* In$_{3}$Sr (P6$_{3}$/mmc, #194), compare: mixture: BEEF-vdW against the same mixture ΔE vs. competing-phase mixture (BEEF-vdW) -16 meV per atom